HSE06+D3 gives triclinic Zr$_{2}$BrCl$_{3}$I$_{4}$ (P1) a mixing enthalpy with respect to C2/c ZrBr$_{2}$I$_{2}$ and C2/c ZrCl$_{2}$I$_{2}$ of 0.284 meV per atom.